We ran vdW-DF on CaS₂O₅ (space group C2/c, monoclinic) and found that its orientationally averaged effective hole mass (harmonic average) is 4.989 m_0. When Ag₂Sb₂SeS₅ (space group Cm, monoclinic) is calculated with HSE06, the calculated energy band gap is 0.00 eV. We ran vdW-DF on Pd₂HfO₆ (space group P3̄1m, trigonal) and found that its electron effective mass is 0.53 m_0. We ran RPA@r2SCAN on CaNiO3 (space group P63mc) and found that its formation enthalpy is -1.77 eV/atom. We ran LAK on Ti3Pb (space group I4/mmm) and found that its density of states within about 0.2 eV of the Fermi energy is 1.124 states/eV per atom and its Fermi velocity averaged over the Fermi surface is 2.465 10⁵ m/s. We ran r²SCAN on Ga₂CoIr₂FeZr₂ (space group P4̄m2, tetragonal) (remark: doubtful) and found that its lowest zone-centre optic mode frequency (negative when imaginary) is -265.1 cm⁻¹. We ran r²SCAN on Pb₅Mg₂S₅Se₂ (space group Cm, monoclinic) and found that its volume is 24.9 Å³/atom. When Tl2Li2SeTe (space group P4mm) is calculated with PBEsol, the electron effective mass is 0.22 m_0. We ran MS2 on CoLaH₅ (space group Immm, orthorhombic) (at 8 GPa) and found that its density of states within about 0.2 eV of the Fermi energy is 0.109 states/eV per atom. When AgSO₃ (space group P2₁/m, monoclinic) is calculated with PBEsol, the volume is 12.3 Å³/atom. We ran r2SCAN-L on AuPb (space group P63/mmc) (on the lattice of AuSn) and found that its density of states within about 0.2 eV of the Fermi energy is 0.314 states/eV per atom and its Fermi velocity averaged over the Fermi surface is 12.46 10⁵ m/s. When Al₅TaTi₄ (space group P4/mmm, tetragonal) is calculated with PBEsol, the volume is 15.9 Å³/atom. When Pt₂Mo₃Co₃ (space group Pmm2, orthorhombic) is calculated with MACE-MPA-0 (machine-learned potential), the volume is 13.8 Å³/atom. We ran HSE06 on NpH₃ (space group P3̄m1, trigonal) (+3.6% biaxial strain in the (0001) plane) and found that its density of states within about 0.4 eV of the Fermi energy is 0.259 states/eV per atom. We ran HSE06 on Sr4Ga6O12S (space group I-43m) and found that its calculated energy band gap is 3.83 eV. When Sn₂Ge₂SSe₃ (space group I4/mmm, tetragonal) (at 4 GPa) is calculated with PBEsol, the optical reflectivity at a wavelength of 589 nm is 70.29 %, the real part of the complex refractive index at 589 nm is 4.422, the extinction coefficient at 589 nm is 5.490, the real part of the complex refractive index at 193 nm is 1.143 and the extinction coefficient at 193 nm is 1.748. Experimentally, HgTe (F-43m) has a formation enthalpy of -33.9 kJ/mol (298 K). When wurtzite HgTe is calculated with RPA@r2SCAN (remark: doubtful: it includes the strain energy of another functional's geometry), the formation enthalpy is -0.13 eV/atom. We ran r2SCAN+rVV10 on Cd₂Pb₄O₄BrCl₃ (space group P1, triclinic) (-1.5% biaxial strain in the (010) plane) and found that its electron effective mass is 0.47 m_0. When AlIn₃N₃As (space group Pm, monoclinic) (-2.4% biaxial strain in the (100) plane) is calculated with PET-OMat-S+D3(BJ) (machine-learned potential), the volume is 16.4 Å³/atom. As measured, SnSe2 (phase not stated) at ambient pressure has a band gap of 1.0 eV (single crystal, indirect). When 18R-SnSe₂ (at 2 GPa) is calculated with LDA (VWN), the calculated energy band gap is 0.28 eV. We ran RPA@r2SCAN on Al₂SrAs₂ (space group R3̄m, rhombohedral) and found that its formation enthalpy is -0.84 eV/atom. When SnGd₄PTe₂ (space group P2/m, monoclinic) (P2/m order with 46% unlike pairs) is calculated with PBEsol, the net magnetic moment μ is 3.48 μB/atom. We ran BEEF-vdW on AlPtMn (space group P6₃/mmc, hexagonal) and found that its volume is 15.1 Å³/atom. When RhCdSi₂ (space group P4/nmm, tetragonal) is calculated with r2SCAN+SOC, the formation enthalpy is -0.23 eV/atom. When Al₄GaP₂As₃ (space group R3m, rhombohedral) is calculated with PBEsol, the bulk modulus is 77 GPa. We ran BEEF-vdW on MgSc3C (space group Cmmm) and found that its volume is 19.8 Å³/atom. We ran PET-MAD-S 1.6 (machine-learned potential) on In₂B₃P₂Sb₃ (space group R3m, rhombohedral) and found that its lowest zone-centre optic mode frequency (negative when imaginary) is 20.32 cm⁻¹. We ran HSE06 on double perovskite La₂MgGeO₆ (-3% biaxial strain in the (0001) plane) and found that its volume is 11.2 Å³/atom. We ran r2SCAN+rVV10 on CsRbWO4 (space group I-4) (on the lattice of CsRbOsO4) (remark: doubtful) and found that its orientationally averaged effective hole mass (harmonic average) is 4.891 m_0. We ran PBEsol on YNiIn (space group C2/m) and found that its formation enthalpy is -0.51 eV/atom. We ran PET-OMAD-S (machine-learned potential) on MgCoNi3O8 (space group R-3m) (-1.5% biaxial strain in the (11-20) plane) and found that its strain energy is 2.812 meV per atom and its mean biaxial stress (tension positive) is -3.084 GPa. When BiIn₅Se₄ (space group Immm, orthorhombic) is calculated with PET-OMat-S (machine-learned potential) (remark: without LO-TO splitting), the highest phonon wavenumber at q = 0 (without LO–TO splitting) is 138 cm⁻¹.